Relaxed structures from a DFT study of interstitial Zr at the Frank partial of interstitial type in Si (Fd-3m)

They can include metastable forms and reference structures, such as a clean host or a free molecule. Learned potentials proposed many of the starting structures, and made any amorphous part.

The defect in the dipole's cell (Si624Zr, charge +1, net moment 1 μB), relaxed in r2SCAN:
625
Lattice="20.0514 -20.3168 -0.0005 20.2121 20.3168 -0.0013 0 0 15.3992" pbc="T T T"
Si 25.359 -12.403 0.02
Si 18.649 -9.759 0.019
Si 14.132 -9.136 0.005
Si 20.896 -9.019 0.038
Si 14.14 -6.751 0.043
Si 25.569 6.814 0.034
Si 18.802 9.02 0.036
Si 25.583 9.206 -0.001
Si 21.049 9.773 0.013
Si 14.339 12.393 0.023
Si 25.372 -10.063 0.057
Si 27.658 -9.541 0.101
Si 27.656 -7.162 0.118
Si 20.914 -6.672 0.077
Si 29.931 -6.617 0.142
Si 23.191 -5.997 0.096
Si 16.373 -5.889 0.067
Si 23.224 -3.628 0.132
Si 16.382 -3.512 0.116
Si 11.799 -2.803 0.119
Si 18.659 -2.738 0.125
Si 21.045 2.747 0.116
Si 27.926 3.07 0.11
Si 23.329 3.528 0.095
Si 16.456 3.603 0.135
Si 23.341 5.914 0.052
Si 16.5 5.978 0.096
Si 9.78 6.554 0.13
Si 18.779 6.669 0.073
Si 12.046 7.131 0.117
Si 12.044 9.509 0.101
Si 14.325 10.049 0.058
Si 29.944 -4.238 0.199
Si 25.507 -2.938 0.161
Si 18.706 -0.366 0.189
Si 20.979 0.374 0.187
Si 14.169 2.893 0.164
Si 9.759 4.159 0.175
Si 25.502 -0.533 0.254
Si 14.175 0.474 0.277
Si 11.913 -0.291 0.425
Si 27.777 0.096 0.437
Si 8.292 -1.331 1.472
Si 31.403 1.374 1.536
Si 6.004 -1.13 1.598
Si 33.686 1.153 1.645
Si 33.741 -1.109 1.701
Si 5.946 1.13 1.656
Si 3.835 1.956 1.744
Si 22.079 18.354 1.736
Si 19.745 -19.146 1.763
Si 17.564 -15.991 1.844
Si 6.381 -4.752 1.842
Si 8.5 -3.623 1.841
Si 35.847 -1.949 1.757
Si 37.813 1.984 1.754
Si 31.187 3.681 1.835
Si 33.31 4.804 1.846
Si 22.125 16.014 1.835
Si 19.931 19.16 1.759
Si 24.118 -16.063 1.872
Si 19.759 -15.202 1.859
Si 26.444 -13.258 1.944
Si 13.092 -13.185 1.874
Si 19.758 -12.871 1.9
Si 15.275 -12.218 1.893
Si 21.992 -12.148 1.92
Si 15.278 -9.861 1.927
Si 10.813 -9.55 1.893
Si 17.506 -9.013 1.947
Si 10.856 -7.175 1.888
Si 33.331 -4.741 1.908
Si 35.624 -4.25 1.875
Si 6.362 4.735 1.899
Si 28.847 7.246 1.89
Si 22.199 9.033 1.94
Si 28.889 9.623 1.89
Si 24.422 9.904 1.921
Si 17.707 12.152 1.92
Si 24.429 12.26 1.885
Si 19.939 12.885 1.896
Si 13.254 13.249 1.949
Si 26.61 13.241 1.866
Si 19.934 15.216 1.856
Si 28.743 -10.454 2.03
Si 22.011 -9.814 1.96
Si 24.287 -9.193 1.984
Si 24.307 -6.831 2.018
Si 17.52 -6.652 1.987
Si 26.589 -6.22 2.043
Si 12.979 -6.019 1.971
Si 19.782 -5.884 2.005
Si 12.966 -3.585 2.034
Si 19.811 -3.52 2.045
Si 15.227 -2.732 2.048
Si 24.471 2.735 2.027
Si 19.892 3.529 2.039
Si 19.923 5.893 1.999
Si 26.726 6.076 1.962
Si 13.113 6.199 2.044
Si 22.187 6.669 1.976
Si 15.392 6.823 2.018
Si 8.697 7.485 2.04
Si 15.414 9.186 1.984
Si 17.687 9.817 1.958
Si 10.962 10.417 2.034
Si 31.01 -7.528 2.052
Si 26.622 -3.813 2.079
Si 28.903 -3.184 2.141
Si 22.1 -2.796 2.06
Si 22.13 -0.418 2.111
Si 17.569 0.422 2.119
Si 17.602 2.798 2.061
Si 10.794 3.154 2.134
Si 26.716 3.634 2.052
Si 13.074 3.795 2.079
Si 15.303 -0.339 2.174
Si 24.404 0.335 2.154
Si 10.875 0.72 2.424
Si 28.827 -0.754 2.459
Si 8.822 -0.062 3.334
Si 30.856 0.081 3.382
Si 5.024 -1.916 3.546
Si 32.528 -1.586 3.611
Si 7.147 1.599 3.575
Si 34.652 1.949 3.59
Si 20.75 -18.342 3.694
Si 2.868 -1.154 3.654
Si 36.837 -1.141 3.683
Si 2.836 1.157 3.671
Si 36.804 1.172 3.667
Si 18.923 18.355 3.691
Si 20.832 -16.001 3.78
Si 23.049 -15.265 3.799
Si 16.469 -15.221 3.773
Si 23.081 -12.952 3.842
Si 16.438 -12.899 3.812
Si 18.65 -12.096 3.828
Si 11.959 -10.214 3.817
Si 9.706 -6.523 3.802
Si 5.175 -4.204 3.756
Si 9.725 -4.136 3.788
Si 32.245 -3.877 3.826
Si 7.446 3.88 3.82
Si 29.968 4.187 3.787
Si 34.511 4.242 3.762
Si 29.994 6.579 3.801
Si 32.128 7.739 3.798
Si 25.582 9.199 3.847
Si 27.74 10.272 3.815
Si 21.05 12.113 3.824
Si 27.783 12.635 3.794
Si 23.258 12.933 3.804
Si 16.616 12.956 3.843
Si 16.643 15.27 3.803
Si 23.22 15.252 3.766
Si 18.857 16.012 3.778
Si 25.361 -12.4 3.869
Si 25.375 -10.058 3.906
Si 18.652 -9.756 3.868
Si 27.66 -9.534 3.949
Si 14.12 -9.153 3.854
Si 20.901 -9.011 3.887
Si 14.135 -6.763 3.892
Si 20.923 -6.661 3.925
Si 23.203 -5.977 3.945
Si 16.37 -5.895 3.915
Si 23.337 5.913 3.905
Si 16.5 5.978 3.945
Si 18.779 6.669 3.922
Si 25.565 6.806 3.884
Si 18.801 9.02 3.885
Si 21.048 9.771 3.862
Si 14.326 10.05 3.908
Si 14.34 12.394 3.874
Si 27.656 -7.153 3.965
Si 29.922 -6.581 3.983
Si 29.936 -4.185 4.029
Si 23.243 -3.601 3.983
Si 16.381 -3.516 3.965
Si 25.53 -2.896 4.009
Si 11.798 -2.804 3.969
Si 18.659 -2.739 3.973
Si 18.712 -0.367 4.033
Si 20.989 0.374 4.028
Si 21.043 2.748 3.967
Si 27.912 2.824 3.962
Si 14.169 2.892 4.013
Si 23.324 3.529 3.953
Si 16.457 3.603 3.984
Si 9.759 4.159 4.025
Si 9.781 6.553 3.979
Si 12.047 7.128 3.967
Si 12.046 9.505 3.953
Si 25.522 -0.472 4.117
Si 14.172 0.473 4.125
Si 11.911 -0.292 4.273
Si 27.781 0.296 4.287
Si 8.294 -1.33 5.32
Si 6.006 -1.13 5.447
Si 31.373 1.36 5.372
Si 33.724 -1.11 5.542
Si 5.948 1.13 5.507
Si 33.661 1.152 5.486
Si 19.733 -19.146 5.615
Si 35.832 -1.945 5.607
Si 3.837 1.957 5.595
Si 37.798 1.982 5.606
Si 22.074 18.354 5.59
Si 19.925 19.16 5.615
Si 24.118 -16.062 5.721
Si 17.562 -15.992 5.691
Si 19.757 -15.202 5.707
Si 13.087 -13.193 5.718
Si 19.759 -12.872 5.748
Si 15.27 -12.222 5.738
Si 10.81 -9.556 5.739
Si 10.855 -7.179 5.735
Si 6.381 -4.751 5.688
Si 35.623 -4.248 5.724
Si 8.5 -3.622 5.689
Si 31.191 3.666 5.689
Si 6.363 4.736 5.748
Si 33.309 4.797 5.693
Si 28.841 7.234 5.732
Si 28.888 9.613 5.735
Si 24.427 12.264 5.73
Si 19.939 12.885 5.746
Si 26.609 13.243 5.711
Si 19.933 15.216 5.707
Si 22.124 16.014 5.686
Si 26.445 -13.258 5.793
Si 21.993 -12.147 5.768
Si 15.276 -9.865 5.775
Si 22.012 -9.812 5.808
Si 24.288 -9.19 5.832
Si 17.505 -9.015 5.795
Si 17.519 -6.654 5.835
Si 12.978 -6.021 5.819
Si 33.329 -4.735 5.753
Si 19.921 5.893 5.849
Si 26.724 6.061 5.809
Si 22.183 6.669 5.827
Si 22.197 9.034 5.789
Si 15.414 9.187 5.834
Si 17.688 9.817 5.809
Si 24.417 9.909 5.763
Si 17.706 12.153 5.771
Si 13.253 13.254 5.797
Si 28.743 -10.454 5.876
Si 31.006 -7.518 5.885
Si 24.308 -6.827 5.866
Si 26.589 -6.214 5.89
Si 19.781 -5.883 5.853
Si 26.623 -3.806 5.923
Si 12.965 -3.587 5.883
Si 19.81 -3.52 5.893
Si 22.098 -2.793 5.909
Si 15.226 -2.734 5.896
Si 24.474 2.746 5.888
Si 17.6 2.797 5.911
Si 19.89 3.529 5.889
Si 26.732 3.616 5.869
Si 13.075 3.794 5.929
Si 13.115 6.197 5.894
Si 15.393 6.823 5.868
Si 8.697 7.486 5.888
Si 10.96 10.423 5.877
Si 28.9 -3.163 5.984
Si 22.12 -0.416 5.963
Si 15.302 -0.34 6.02
Si 24.385 0.348 6.008
Si 17.567 0.422 5.963
Si 10.794 3.154 5.983
Si 28.81 -0.716 6.298
Si 10.876 0.719 6.274
Si 8.823 -0.064 7.184
Si 30.84 0.092 7.242
Si 5.029 -1.918 7.394
Si 7.15 1.598 7.425
Si 34.623 1.944 7.439
Si 20.75 -18.342 7.54
Si 32.512 -1.58 7.459
Si 2.874 -1.155 7.501
Si 36.817 -1.142 7.537
Si 2.837 1.157 7.519
Si 36.781 1.172 7.519
Si 18.908 18.356 7.545
Si 20.831 -16.001 7.628
Si 23.048 -15.266 7.648
Si 16.471 -15.221 7.619
Si 9.707 -6.521 7.647
Si 5.177 -4.206 7.605
Si 9.725 -4.134 7.635
Si 29.969 4.192 7.632
Si 34.515 4.241 7.607
Si 29.994 6.585 7.645
Si 32.129 7.742 7.642
Si 27.783 12.64 7.638
Si 23.222 15.251 7.615
Si 18.855 16.013 7.628
Si 23.08 -12.954 7.69
Si 16.438 -12.899 7.657
Si 25.359 -12.402 7.717
Si 18.65 -12.097 7.675
Si 11.959 -10.212 7.664
Si 18.651 -9.757 7.715
Si 14.12 -9.153 7.701
Si 20.899 -9.014 7.735
Si 14.134 -6.762 7.739
Si 32.245 -3.875 7.674
Si 7.446 3.881 7.67
Si 25.556 6.824 7.715
Si 18.802 9.019 7.735
Si 25.577 9.211 7.687
Si 21.049 9.772 7.712
Si 27.738 10.28 7.654
Si 21.051 12.113 7.674
Si 14.338 12.396 7.722
Si 23.26 12.93 7.654
Si 16.615 12.957 7.693
Si 16.641 15.272 7.651
Si 25.373 -10.061 7.753
Si 27.658 -9.538 7.797
Si 27.653 -7.159 7.808
Si 20.92 -6.664 7.774
Si 29.92 -6.591 7.819
Si 23.198 -5.982 7.793
Si 16.368 -5.896 7.763
Si 23.236 -3.606 7.831
Si 16.379 -3.517 7.813
Si 11.799 -2.803 7.817
Si 18.655 -2.74 7.821
Si 21.04 2.749 7.819
Si 27.903 2.836 7.806
Si 23.321 3.531 7.808
Si 16.456 3.602 7.834
Si 23.334 5.916 7.757
Si 16.501 5.978 7.795
Si 9.781 6.553 7.828
Si 18.779 6.668 7.772
Si 12.047 7.128 7.814
Si 12.045 9.506 7.795
Si 14.325 10.051 7.757
Si 29.939 -4.201 7.855
Si 25.522 -2.904 7.854
Si 18.698 -0.368 7.88
Si 20.968 0.375 7.873
Si 14.169 2.891 7.863
Si 9.76 4.159 7.874
Si 25.502 -0.482 7.959
Si 14.175 0.473 7.975
Si 11.914 -0.292 8.123
Si 27.75 0.297 8.139
Si 8.295 -1.331 9.171
Si 6.007 -1.13 9.297
Si 33.624 1.155 9.34
Si 31.331 1.373 9.257
Si 33.686 -1.107 9.403
Si 5.949 1.13 9.355
Si 3.838 1.956 9.442
Si 37.8 1.983 9.446
Si 22.081 18.353 9.435
Si 19.736 -19.146 9.461
Si 17.562 -15.992 9.539
Si 6.382 -4.753 9.539
Si 8.501 -3.624 9.538
Si 35.804 -1.939 9.463
Si 31.198 3.697 9.536
Si 33.318 4.81 9.535
Si 22.126 16.012 9.536
Si 19.934 19.16 9.456
Si 24.117 -16.063 9.57
Si 19.757 -15.204 9.557
Si 26.443 -13.259 9.642
Si 13.097 -13.18 9.56
Si 19.756 -12.874 9.597
Si 15.278 -12.217 9.583
Si 21.99 -12.151 9.617
Si 15.279 -9.86 9.622
Si 10.813 -9.545 9.585
Si 17.506 -9.014 9.643
Si 10.855 -7.171 9.582
Si 33.329 -4.733 9.601
Si 35.621 -4.245 9.573
Si 6.362 4.735 9.598
Si 26.713 6.104 9.638
Si 28.844 7.261 9.569
Si 22.198 9.036 9.64
Si 28.885 9.633 9.576
Si 24.421 9.907 9.613
Si 17.707 12.152 9.618
Si 24.429 12.262 9.581
Si 19.939 12.884 9.596
Si 26.611 13.241 9.56
Si 13.251 13.254 9.647
Si 19.934 15.216 9.555
Si 28.742 -10.456 9.725
Si 22.007 -9.818 9.658
Si 24.284 -9.2 9.68
Si 31.007 -7.53 9.724
Si 24.298 -6.839 9.713
Si 17.517 -6.654 9.684
Si 26.582 -6.234 9.736
Si 12.98 -6.017 9.667
Si 19.777 -5.888 9.701
Si 12.966 -3.584 9.732
Si 19.803 -3.524 9.741
Si 15.228 -2.732 9.746
Si 24.472 2.742 9.745
Si 19.888 3.53 9.741
Si 26.711 3.681 9.672
Si 19.921 5.894 9.701
Si 13.114 6.199 9.743
Si 22.183 6.672 9.679
Si 15.393 6.823 9.717
Si 8.696 7.485 9.738
Si 15.414 9.186 9.683
Si 17.688 9.817 9.658
Si 10.961 10.416 9.721
Si 26.61 -3.831 9.763
Si 28.903 -3.225 9.807
Si 22.088 -2.802 9.757
Si 22.09 -0.42 9.803
Si 24.344 0.333 9.832
Si 17.569 0.422 9.817
Si 17.599 2.798 9.762
Si 10.794 3.154 9.833
Si 13.074 3.795 9.779
Si 15.303 -0.339 9.873
Si 28.773 -0.809 10.126
Si 10.876 0.719 10.123
Si 8.823 -0.064 11.034
Si 30.759 0.094 11.122
Si 5.029 -1.919 11.245
Si 32.47 -1.569 11.326
Si 7.149 1.598 11.275
Si 34.639 1.956 11.263
Si 20.753 -18.342 11.386
Si 2.873 -1.155 11.351
Si 36.837 -1.142 11.371
Si 2.839 1.156 11.367
Si 36.795 1.173 11.362
Si 18.923 18.355 11.384
Si 20.83 -16.002 11.478
Si 23.047 -15.267 11.498
Si 16.474 -15.221 11.47
Si 23.077 -12.955 11.54
Si 16.435 -12.9 11.507
Si 18.646 -12.103 11.525
Si 11.979 -10.166 11.512
Si 9.708 -6.521 11.499
Si 5.178 -4.207 11.456
Si 9.726 -4.134 11.486
Si 32.246 -3.878 11.527
Si 7.446 3.881 11.52
Si 34.515 4.248 11.452
Si 30.028 4.377 11.461
Si 30.052 6.717 11.484
Si 32.176 7.807 11.487
Si 25.581 9.211 11.542
Si 27.741 10.28 11.507
Si 21.052 12.114 11.524
Si 27.784 12.64 11.49
Si 23.262 12.929 11.505
Si 16.616 12.955 11.54
Si 23.223 15.249 11.466
Si 16.642 15.27 11.498
Si 18.857 16.012 11.476
Si 25.357 -12.405 11.568
Si 25.37 -10.065 11.604
Si 18.643 -9.765 11.566
Si 27.655 -9.544 11.647
Si 14.137 -9.129 11.55
Si 20.889 -9.029 11.586
Si 14.142 -6.746 11.59
Si 20.901 -6.685 11.624
Si 23.175 -6.02 11.643
Si 16.375 -5.887 11.614
Si 27.982 3.149 11.57
Si 23.337 5.918 11.608
Si 16.5 5.978 11.645
Si 18.779 6.669 11.623
Si 25.563 6.821 11.569
Si 18.802 9.02 11.585
Si 12.044 9.509 11.647
Si 21.049 9.773 11.563
Si 14.325 10.049 11.606
Si 14.339 12.392 11.569
Si 27.65 -7.167 11.659
Si 29.924 -6.624 11.662
Si 29.949 -4.248 11.682
Si 23.195 -3.659 11.681
Si 16.383 -3.511 11.664
Si 25.469 -2.995 11.698
Si 11.799 -2.803 11.668
Si 18.659 -2.737 11.673
Si 18.706 -0.366 11.736
Si 20.979 0.375 11.734
Si 21.039 2.748 11.67
Si 14.169 2.893 11.713
Si 23.319 3.534 11.656
Si 16.456 3.603 11.684
Si 9.759 4.159 11.724
Si 9.78 6.553 11.678
Si 12.046 7.13 11.665
Si 25.334 -0.609 11.782
Si 14.175 0.474 11.826
Si 27.565 -0.021 11.942
Si 11.913 -0.291 11.974
Si 8.295 -1.331 13.021
Si 6.007 -1.131 13.147
Si 31.49 1.396 13.106
Si 33.733 -1.134 13.22
Si 5.948 1.13 13.205
Si 33.755 1.132 13.203
Si 19.741 -19.146 13.307
Si 35.848 -1.954 13.295
Si 3.838 1.956 13.292
Si 37.807 1.984 13.293
Si 22.08 18.353 13.285
Si 19.932 19.16 13.306
Si 24.117 -16.062 13.421
Si 17.562 -15.991 13.391
Si 19.757 -15.204 13.408
Si 13.099 -13.161 13.417
Si 19.754 -12.875 13.448
Si 15.284 -12.212 13.439
Si 10.82 -9.538 13.439
Si 10.858 -7.166 13.436
Si 6.383 -4.755 13.39
Si 35.624 -4.255 13.423
Si 8.502 -3.625 13.389
Si 31.21 3.748 13.378
Si 6.362 4.735 13.448
Si 33.345 4.829 13.394
Si 28.868 7.282 13.425
Si 28.89 9.649 13.437
Si 24.43 12.259 13.434
Si 19.939 12.885 13.446
Si 26.612 13.238 13.413
Si 19.934 15.216 13.405
Si 22.126 16.012 13.385
Si 26.443 -13.258 13.493
Si 21.988 -12.153 13.469
Si 15.28 -9.855 13.475
Si 22.005 -9.821 13.509
Si 24.281 -9.206 13.532
Si 17.508 -9.013 13.496
Si 17.518 -6.652 13.536
Si 12.982 -6.014 13.519
Si 33.331 -4.744 13.451
Zr 28.861 1.526 13.521
Si 26.714 3.711 13.534
Si 26.739 6.13 13.5
Si 22.184 6.673 13.529
Si 22.199 9.036 13.491
Si 15.413 9.186 13.533
Si 17.687 9.817 13.508
Si 24.423 9.903 13.469
Si 17.707 12.153 13.468
Si 13.254 13.246 13.494
Si 28.742 -10.455 13.577
Si 31.008 -7.524 13.587
Si 24.294 -6.848 13.566
Si 26.578 -6.246 13.591
Si 19.778 -5.887 13.554
Si 26.597 -3.847 13.625
Si 12.967 -3.582 13.583
Si 19.805 -3.523 13.595
Si 22.091 -2.803 13.612
Si 15.229 -2.731 13.597
Si 24.489 2.74 13.574
Si 17.599 2.798 13.612
Si 19.888 3.53 13.591
Si 13.074 3.796 13.629
Si 19.922 5.894 13.55
Si 13.113 6.2 13.594
Si 15.392 6.823 13.567
Si 8.696 7.485 13.589
Si 10.96 10.419 13.577
Si 28.919 -3.355 13.662
Si 22.109 -0.419 13.67
Si 15.304 -0.338 13.723
Si 24.376 0.328 13.714
Si 17.57 0.423 13.669
Si 10.794 3.154 13.683
Si 10.875 0.719 13.974
Si 28.909 -1.046 14.172
Si 8.822 -0.064 14.884
Si 30.898 0.046 14.993
Si 5.028 -1.919 15.094
Si 7.148 1.598 15.125
Si 20.751 -18.342 15.237
Si 32.577 -1.609 15.159
Si 2.872 -1.155 15.2
Si 36.834 -1.144 15.225
Si 2.838 1.157 15.217
Si 36.82 1.171 15.216
Si 34.673 1.962 15.155
Si 18.922 18.355 15.236
Si 20.831 -16.001 15.329
Si 23.048 -15.266 15.349
Si 16.478 -15.217 15.323
Si 5.178 -4.207 15.306
Si 9.725 -4.134 15.338
Si 29.998 4.315 15.337
Si 34.519 4.253 15.317
Si 30.032 6.68 15.348
Si 27.784 12.64 15.346
Si 23.223 15.249 15.316
Si 18.857 16.012 15.327
Si 23.079 -12.954 15.391
Si 16.439 -12.896 15.363
Si 18.65 -12.097 15.378
Si 11.973 -10.18 15.368
Si 9.708 -6.521 15.353
Si 32.246 -3.897 15.375
Si 7.446 3.881 15.37
Si 32.162 7.786 15.35
Si 27.741 10.279 15.367
Si 21.051 12.114 15.374
Si 23.261 12.929 15.355
Si 16.616 12.955 15.392
Si 16.644 15.269 15.352
